Computed values

Σ13(134) grain boundary in copper with one carbon atom occupying interstice 1 and another replacing the host atom at the compressed site by r2SCAN (our DFT code, on a learned potential's structure, grain ang: 12.5, mesh ang: 48, relaxed ang: 8) -> E_seg per defect -1.25 eV, grain boundary energy -0.293 J m-2
Al for Ge in the film (site 3, with 4 Ti, 2 Ge and 1 Si as neighbours) at a contact of amorphous Ti0.50(Si,Ge)0.50 on Si0.5Ge0.5, sample 4 by HSE06 with spin–orbit coupling -> energy change on segregation from the bulk -0.62 eV, electron injection barrier shift 0.0624 eV
O-covered Re–Ir–Re(0001) surface under a strain of -1% by PET-MAD (a learned potential) -> ΔE_ads(O, θ = 1/4 ML) -4.34 eV, O adsorption energy (θ = 1/4 → 1/2 ML) -4.30 eV, incremental adsorption energy of O from 1/2 to 1 ML coverage -3.86 eV, ν⊥(O) at 1/4 ML 527 cm^-1
(10-15) ruthenium grain boundary in its second structural form by r2SCAN meta-GGA -> grain boundary energy 1.90 J m-2, GB expansion eGB 0.268 angstrom, specific resistance γR 0.6545 fΩ m²
O2/Co(0001) system with +3% lattice strain and no preadsorbed species by the mean of r2SCAN and BEEF-vdW -> activation barrier for dissociation of O2 0.00 eV, dissociative adsorption energy of O2 -5.19 eV, φ of the starting surface before O2 is added 4.85 eV
O–Si⁴⁺–O hop of S around site 128 (∠Si–O–Si = 166° and 131°) in a-SiO2 with one VO by PET-MAD (a learned potential) -> final-state energy relative to the initial state of the hop -0.253 eV, activation barrier Ea for the diffusion jump 1.97 eV
Mo Σ5(310) GB + C_i (site 1) + S_i (site 2) + O_Mo (tight site) by PET-MAD (a learned potential) -> E_seg per defect -1.69 eV, GB expansion eGB 1.86 angstrom
Sn for Si in plane 3 (site 1, with 4 Si as neighbours) at a contact of amorphous Ti0.50Si0.50 on Si, wide sample 7 by r2SCAN meta-GGA -> volume change on adding the dopant 5.36 Å^3, residual ΔE after dopant removal 0.0026 eV, absolute residual volume change after dopant removal 0.33 Å^3
chemisorbed oxygen on Pt(111) with +2% lattice strain by BEEF-vdW (VASP, free layers: 2, k points: 12, layers: 4) -> ΔE_ads(O, θ = 1/4 ML) -1.12 eV, O adsorption energy (θ = 1/4 → 1/2 ML) -0.675 eV, incremental adsorption energy of O from 1/2 to 1 ML coverage 0.303 eV, adsorbate-induced work function change at 1/4 ML 0.19 eV
Ga for Si in the film (site 2, with 2 Ti, 3 Ge and 1 Si as neighbours) at a contact of amorphous Ti0.33(Si,Ge)0.67 on Si0.5Ge0.5, sample 3 by r2SCAN (VASP, relaxed) -> energy change on segregation from the bulk -0.729 eV, electron injection barrier shift 0.0895 eV, volume change on adding the dopant 3.04 Å^3
O-covered Ru–Pd–Ru(0001) surface under a strain of +2% by the mean of r2SCAN and BEEF-vdW -> ΔE_ads(O, θ = 1/4 ML) -3.29 eV, O adsorption energy (θ = 1/4 → 1/2 ML) -2.81 eV, incremental adsorption energy of O from 1/2 to 1 ML coverage -2.13 eV, adsorbate-induced work function change at 1/4 ML 0.04 eV, ν⊥(O) at 1/4 ML 435 cm^-1, energy of interchanging the first and second layers of the O-covered surface 0.057 eV atom⁻¹
O hopping along O-Ge(for Si⁴⁺)-O in amorphous SiO2, model E (around 31: Si-O-Si 120° and 120°) by HSE06 (VASP, on relaxed structures) -> final-state energy relative to the initial state of the hop 0.161 eV, activation barrier Ea for the diffusion jump 2.20 eV
carbon moving between two NH-substituted O sites by way of Si⁴⁺ at the -5.0%-strained interface between Si(001) and SiO2 (model A, Si–O–Si angles of 126° and 162° around site 4) by PET-MAD (a learned potential) -> final-state energy relative to the initial state of the hop 0.867 eV, activation barrier Ea for the diffusion jump 3.67 eV
Σ11(113) CSL boundary in Rh with N occupying interstice 1 in a 2-fold enlarged cell by LDA (SIESTA, on a learned potential's structure, single-ζ) -> specific resistance γR 0.2987 fΩ m²
Σ3 twist (110) grain boundary in Mo with its roomy atom taken out and S for its tight atom by PET-MAD (a learned potential) -> E_seg per defect -1.03 eV, GB expansion eGB 0.968 angstrom
Sb_Si at the a-Ti0.50Si0.50/Si contact (sample 23, plane 2, site 3, neighbours: 2 Ti, 3 Si) by HSE06 with spin–orbit coupling -> energy change on segregation from the bulk -0.692 eV, electron injection barrier shift -0.298 eV
a Σ13(510) grain boundary in Mo by r2SCAN (VASP, on a learned potential's structure, mesh ang: 32, semicore: True) -> grain boundary energy 1.96 J m-2
formation of H3C–CHF–SiF3 from CHF and H3C–SiF3 by insertion by OrbMol (a learned potential, on PBE0 structures) -> insertion barrier ΔE‡ 143.69 kJ/mol, reaction energy E_rxn -308.76 kJ/mol, singlet–triplet gap of the inserting species 65.71 kJ/mol
As migration along Si²⁺-O-Si³⁺ at a rough Si(001)/SiO2 interface under +6.0% strain (across site 30, Si-O-Si angle 171°) by PET-MAD (a learned potential) -> final-state energy relative to the initial state of the hop 0.186 eV, activation barrier Ea for the diffusion jump 1.58 eV
chemisorbed oxygen on Mg(0001) with -0.5% lattice strain by PET-MAD (a learned potential) -> ΔE_ads(O, θ = 1/4 ML) -5.57 eV, O adsorption energy (θ = 1/4 → 1/2 ML) -5.81 eV, incremental adsorption energy of O from 1/2 to 1 ML coverage -5.81 eV, ν⊥(O) at 1/4 ML 267 cm^-1
W Σ5(310) grain boundary with substitutional B at the tight site by PET-MAD (a learned potential) -> E_seg per defect -2.08 eV, grain boundary energy 0.0493 J m-2, GB expansion eGB 0.470 angstrom
B-on-Si defect in atomic layer 1 (site 1, next to 4 Si atoms) of the Si/amorphous Ti0.50Si0.50 junction, sample 8 by PET-MAD (a learned potential, unrelaxed) -> energy change on segregation from the bulk -0.275 eV
Mo Σ5(210) grain boundary with substitutional O at the tight site by r2SCAN (VASP, on a learned potential's structure, coarse mesh) -> E_seg per defect -3.01 eV, grain boundary energy 0.0484 J m-2
In for Si in plane 3 (site 4, with 4 Si as neighbours) at a contact of amorphous Ti0.50Si0.50 on Si, sample 3 by PET-MAD (a learned potential, unrelaxed) -> energy change on segregation from the bulk -0.57 eV
arsenic dopant replacing silicon at film site 5, next to 7 Ti and 1 Si atoms, in sample 4 of an amorphous Ti0.50Si0.50 contact to silicon by r2SCAN meta-GGA -> volume change on adding the dopant 0.0253 Å^3, residual ΔE after dopant removal 0.00061 eV, absolute residual volume change after dopant removal 0.053 Å^3
B for Si in plane 4 (site 1, with 2 Ge and 2 Si as neighbours) at a contact of amorphous Ti0.50(Si,Ge)0.50 on Si0.5Ge0.5, sample 14 by a tunnelling model on r2SCAN (VASP, relaxed, k points: 6) -> log₁₀(ρc in Ω·cm²) -9.41
P for Si in plane 1 (site 3, with 1 Ti, 1 Ge and 2 Si as neighbours) at a contact of amorphous Ti0.50(Si,Ge)0.50 on Si0.5Ge0.5, sample 1 by r2SCAN (VASP, relaxed, force limit: 0.01) -> energy change on segregation from the bulk -0.947 eV, electron injection barrier shift -0.280 eV, volume change on adding the dopant -0.0946 Å^3
chemisorbed oxygen on V(110) dosed at 250 K with 1 L of O2 by PET-MAD (a learned potential) -> E_ads of the last O atoms -6.11 eV, average O adsorption energy -6.22 eV
chemisorbed oxygen on Pd(111) with +1.5% lattice strain by HSE06 (our DFT code, free layers: 2, k points: 12, layers: 6) -> ΔE_ads(O, θ = 1/4 ML) -1.35 eV, O adsorption energy (θ = 1/4 → 1/2 ML) -0.62 eV, incremental adsorption energy of O from 1/2 to 1 ML coverage 1.08 eV, adsorbate-induced work function change at 1/4 ML 0.59 eV
Sb-on-Si defect in atomic layer 5 (site 1, next to 4 Si atoms) of the Si/amorphous Co0.50Si0.50 junction, sample 2 by HSE06 (VASP, unrelaxed) -> energy change on segregation from the bulk -0.586 eV, electron injection barrier shift -1.57 eV
chemisorbed oxygen on Hf(0001) with +3% lattice strain by r2SCAN (our DFT code, free layers: 2, layers: 6, vacuum ang: 20) (remark: may be unconverged) -> adsorbate-induced work function change at 1/4 ML -0.40 eV
O adlayer on a monolayer Ru film on the Ir(111) substrate by the mean of r2SCAN and BEEF-vdW (remark: may be unconverged) -> adsorbate-induced work function change at 1/4 ML 0.17 eV